First-principles data

compound, case, theory, result
the intermediate in the aqueous cleavage of the Si-O bond of Si(OH)2F-OSiH3 (a cluster model of SiO2) by F⁻ with NH4⁺, "3 further explicit waters, etchant at 1 mol/L, its parts already together, associative path; at this point: adduct", ωB97M-V/SMD//B3LYP-D4, Wiberg bond index of the Si–O bond to the leaving group 0.67; IAO-derived charge of the silicon center 1.95 e; intrinsic atomic orbital (IAO) charge of the departing oxygen -1.03 e
third intermediate in the aqueous cleavage of the Si-O bond of Si(OSiH3)3-OH (a cluster model of SiO2) by HF with H3PO4, "3 further explicit waters, etchant at 1 mol/L, its parts already together, associative path; at this point: adduct", ωB97M-V/SMD//B3LYP-D4, Wiberg bond index of the Si–O bond to the leaving group 0.33; IAO-derived charge of the silicon center 1.92 e; intrinsic atomic orbital (IAO) charge of the departing oxygen -0.68 e; Wiberg bond index of the newly formed Si–F bond 0.53
second transition state of F⁻ attack on the SiO2 model cluster Si(OH)F2-OSi(OH)3 in aqueous solution (Si–O cleavage pathway), "3 further explicit waters, etchant at 1 mol/L, associative path; at this point: Si-O forms", ωB97M-V/SMD//B3LYP-D4, Wiberg bond index of the Si–O bond to the leaving group 0.61; IAO-derived charge of the silicon center 1.99 e; intrinsic atomic orbital (IAO) charge of the departing oxygen -1.04 e; bond order (Wiberg) of the nascent Si–O bond 0.06
aqueous Si(OSiH3)2F-OSiH3, before any attack on the bond shown by the dash, ωB97M-V/SMD//B3LYP-D4, Wiberg bond index of the Si–O bond to the leaving group 0.75; IAO-derived charge of the silicon center 2.02 e; intrinsic atomic orbital (IAO) charge of the departing oxygen -1.02 e; HOMO energy -11.240 eV; LUMO eigenvalue (state may have diffuse character) 0.705 eV
second transition state in the aqueous cleavage of the Si-O bond of Si(OH)F2-OSiH3 (a cluster model of SiO2) by NH2OH (by its O), "3 further explicit waters, etchant at 1 mol/L, associative path; at this point: Si-O forms", ωB97M-V/SMD//B3LYP-D4, Wiberg bond index of the Si–O bond to the leaving group 0.64; IAO-derived charge of the silicon center 1.92 e; intrinsic atomic orbital (IAO) charge of the departing oxygen -1.02 e; bond order (Wiberg) of the nascent Si–O bond 0.13
second intermediate in the aqueous cleavage of the Si-O bond of Si(OH)3-OHf(OH)3 (a cluster model of a silicate of Hf) by HF, "3 further explicit waters, etchant at 1 mol/L, associative path; at this point: adduct", ωB97M-V/SMD//B3LYP-D4, Wiberg bond index of the Si–O bond to the leaving group 0.48; IAO-derived charge of the silicon center 1.92 e; intrinsic atomic orbital (IAO) charge of the departing oxygen -0.84 e; Wiberg bond index of the newly formed Si–F bond 0.50
fourth transition state in the aqueous cleavage of the Si-O bond of SiF3-OSi(NH2)3 (a cluster model of silicon oxynitride) by water, "3 further explicit waters, in pure water, associative path; at this point: Si-O breaks", ωB97M-V/SMD//B3LYP-D4, Wiberg bond index of the Si–O bond to the leaving group 0.16; IAO-derived charge of the silicon center 2.07 e; intrinsic atomic orbital (IAO) charge of the departing oxygen -0.89 e
intermediate in the aqueous cleavage of the Si-O bond of Si(CH3)(OH)2-OSiH3 (a cluster model of a low-k organosilicate) by OH⁻ with N(CH3)4⁺, "3 further explicit waters, etchant at 1 mol/L, its parts already together, associative path; at this point: adduct", ωB97M-V/SMD//B3LYP-D4, Wiberg bond index of the Si–O bond to the leaving group 0.50; IAO-derived charge of the silicon center 1.76 e; intrinsic atomic orbital (IAO) charge of the departing oxygen -1.04 e
second intermediate in the aqueous cleavage of the Si-O bond of Si(OH)F2-OH by HF with H3O⁺, "3 further explicit waters, etchant at 1 mol/L, its parts already together, associative path; at this point: adduct", ωB97M-V/SMD//B3LYP-D4, Wiberg bond index of the Si–O bond to the leaving group 0.43; IAO-derived charge of the silicon center 2.05 e; intrinsic atomic orbital (IAO) charge of the departing oxygen -0.71 e
first transition state in the aqueous cleavage of the Si-O bond of Si(CH3)3-OSi(OH)3 (a cluster model of a silylated oxide or low-k film) by OH⁻, "3 further explicit waters, etchant at 1 mol/L, associative path; at this point: Si-O forms", ωB97M-V/SMD//B3LYP-D4, Wiberg bond index of the Si–O bond to the leaving group 0.57; IAO-derived charge of the silicon center 1.52 e; intrinsic atomic orbital (IAO) charge of the departing oxygen -1.03 e; bond order (Wiberg) of the nascent Si–O bond 0.18
"second transition state in the aqueous cleavage of the Si-O bond of Si(OH)-O at a corner of the prism Si6O9, on the edge between its two triangles, whose other corners bear H (a cluster model of SiO2) by HF2⁻", "3 further explicit waters, etchant at 1 mol/L, associative path; at this point: Si-F forms and H transfer", ωB97M-V/SMD//B3LYP-D4, Wiberg bond index of the Si–O bond to the leaving group 0.58; IAO-derived charge of the silicon center 1.87 e; intrinsic atomic orbital (IAO) charge of the departing oxygen -1.01 e; bond order (Wiberg) of the nascent Si–F bond 0.20
SiO2 model cluster Si(OSiH3)(OH)F-OSiH3 at the third transition state of its silicon–oxygen bond cleavage by HF in aqueous medium, "3 further explicit waters, etchant at 1 mol/L, associative path; at this point: Si-O breaks", ωB97M-V/SMD//B3LYP-D4, Wiberg bond index of the Si–O bond to the leaving group 0.22; IAO-derived charge of the silicon center 2.00 e; intrinsic atomic orbital (IAO) charge of the departing oxygen -0.87 e
intermediate in the aqueous cleavage of the Si-O bond of Si(CH2Cl)(OH)2-OSiH3 (a cluster model of a low-k film or a silane's monolayer) by acid hydrolysis with H3O⁺, "3 further explicit waters, etchant at 1 mol/L, associative path; at this point: adduct", ωB97M-V/SMD//B3LYP-D4, Wiberg bond index of the Si–O bond to the leaving group 0.41; IAO-derived charge of the silicon center 1.79 e; intrinsic atomic orbital (IAO) charge of the departing oxygen -0.84 e
first intermediate in the aqueous cleavage of the Si-O bond of SiF3-OSi(NH2)3 (a cluster model of silicon oxynitride) by water, "3 further explicit waters, in pure water, associative path; at this point: adduct", ωB97M-V/SMD//B3LYP-D4, Wiberg bond index of the Si–O bond to the leaving group 0.71; IAO-derived charge of the silicon center 2.04 e; intrinsic atomic orbital (IAO) charge of the departing oxygen -1.02 e
first transition state in the aqueous cleavage of the Si-O bond of Si(OSiH3)2(SiH3)-OSiH3 (a cluster model of silicon's native oxide) by HF2⁻, "3 further explicit waters, etchant at 1 mol/L, associative path; at this point: Si-F forms", ωB97M-V/SMD//B3LYP-D4, Wiberg bond index of the Si–O bond to the leaving group 0.70; IAO-derived charge of the silicon center 1.51 e; intrinsic atomic orbital (IAO) charge of the departing oxygen -1.00 e; bond order (Wiberg) of the nascent Si–F bond 0.20
"transition state 2 of the Si(OH)3-OSiH3 + H2F3⁻ reaction in aqueous solution (Si–O scission, cluster model of SiO2)", "3 further explicit waters, etchant at 1 mol/L, associative path; at this point: H transfer", ωB97M-V/SMD//B3LYP-D4, Wiberg bond index of the Si–O bond to the leaving group 0.68; IAO-derived charge of the silicon center 1.92 e; intrinsic atomic orbital (IAO) charge of the departing oxygen -1.03 e
the intermediate in the aqueous cleavage of the Si-O bond of Si(OSiH3)3-OSiH3 (a cluster model of SiO2) by F⁻, "3 further explicit waters, etchant at 1 mol/L, associative path; at this point: adduct", ωB97M-V/SMD//B3LYP-D4, Wiberg bond index of the Si–O bond to the leaving group 0.52; IAO-derived charge of the silicon center 1.88 e; intrinsic atomic orbital (IAO) charge of the departing oxygen -1.00 e; Wiberg bond index of the newly formed Si–F bond 0.46
third transition state in the aqueous cleavage of the Si-O bond of Si(OH)3-OHf(OH)3 (a cluster model of a silicate of Hf) by water (helped by H3PO4), "3 further explicit waters, etchant at 1 mol/L, associative path; at this point: Si-O breaks", ωB97M-V/SMD//B3LYP-D4, Wiberg bond index of the Si–O bond to the leaving group 0.21; IAO-derived charge of the silicon center 1.91 e; intrinsic atomic orbital (IAO) charge of the departing oxygen -0.83 e
"transition state 2 of the Si(OH)F2-OSi(OH)3 + OH⁻ reaction in aqueous solution (Si–O scission, cluster model of SiO2)", "3 further explicit waters, etchant at 1 mol/L, associative path; at this point: Si-O breaks", ωB97M-V/SMD//B3LYP-D4, Wiberg bond index of the Si–O bond to the leaving group 0.13; IAO-derived charge of the silicon center 2.01 e; intrinsic atomic orbital (IAO) charge of the departing oxygen -1.05 e
fourth transition state in the aqueous cleavage of the Si-O bond of SiF3-OPO(OH)2 (a cluster model of phosphosilicate glass) by F⁻, "3 further explicit waters, etchant at 1 mol/L, associative path; at this point: Si-O breaks and 2 H transfers", ωB97M-V/SMD//B3LYP-D4, Wiberg bond index of the Si–O bond to the leaving group 0.19; IAO-derived charge of the silicon center 2.00 e; intrinsic atomic orbital (IAO) charge of the departing oxygen -0.90 e
fourth transition state in the aqueous cleavage of the Si-O bond of SiF3-OGe(OH)3 (a cluster model of SiGe's oxide) by HF with H3O⁺, "3 further explicit waters, etchant at 1 mol/L, its parts already together, associative path; at this point: Si-O breaks", ωB97M-V/SMD//B3LYP-D4, Wiberg bond index of the Si–O bond to the leaving group 0.04; IAO-derived charge of the silicon center 2.07 e; intrinsic atomic orbital (IAO) charge of the departing oxygen -0.84 e
"first transition state in the aqueous cleavage of the Si-O bond of Si(OH)-O at a corner of the prism Si6O9, on the edge between its two triangles, whose other corners bear H (a cluster model of SiO2) by HF2⁻", "3 further explicit waters, etchant at 1 mol/L, associative path; at this point: Si-F forms", ωB97M-V/SMD//B3LYP-D4, Wiberg bond index of the Si–O bond to the leaving group 0.67; IAO-derived charge of the silicon center 1.91 e; intrinsic atomic orbital (IAO) charge of the departing oxygen -1.00 e; bond order (Wiberg) of the nascent Si–F bond 0.22
second intermediate in the aqueous cleavage of the Si-O bond of Si(OSiH3)(OH)2-OSiH3 (a cluster model of SiO2) by water (helped by F⁻), "3 further explicit waters, etchant at 1 mol/L, associative path; at this point: adduct", ωB97M-V/SMD//B3LYP-D4, Wiberg bond index of the Si–O bond to the leaving group 0.54; IAO-derived charge of the silicon center 1.86 e; intrinsic atomic orbital (IAO) charge of the departing oxygen -1.02 e
second transition state of F⁻ attack on the SiO2 model cluster Si(OH)3-OSi(OH)3 in aqueous solution (Si–O cleavage pathway), "4 further explicit waters, etchant at 1 mol/L, associative path; at this point: Si-O breaks", ωB97M-V/SMD//B3LYP-D4, Wiberg bond index of the Si–O bond to the leaving group 0.20; IAO-derived charge of the silicon center 1.94 e; intrinsic atomic orbital (IAO) charge of the departing oxygen -1.07 e